Calculated properties

With HSE06 on r2SCAN geometries, we obtain for a Zn atom (bonded to 5 O at 2.02 to 2.33 Å) in non-crystalline In–Ga–Zn oxide with [In]:[Ga]:[Zn] = 1:1:4 (quenched structure 1, no defects) (remark: such values missed their lab check; a learned potential made the glass) a C_Q (e²qQ/h) of ⁶⁷Zn of 8.4 MHz.